DFT results

Compound & Space group & System & Theory & Volume per atom [Å³ per atom] \\
\hline
monoclinic YScAlN3 & #8 & +1% uniaxial strain along [010] & PET-OMAD-S (machine-learned potential) & 11.3 \\